DFT results

With r²SCAN+rVV10, we obtain for a surface Co atom (bonded to 9 Co, and to W of the adsorbate; 0.1 Å below the adsorbate-free surface's top heavy atom) beside the adsorbed product of the step WCl5 → WCl4* + Cl* on adsorbate-free Co (0001) facet (θ = 1.19 nm⁻²) (remark: the program warned about the relaxation's electronic state; the product may have lower forms) a d_min(Co–Co) of 2.37 Å, a maximum bond distance r_max(Co–Co) of 2.54 Å and a surface–adsorbate Co–W bond length of 2.26 Å.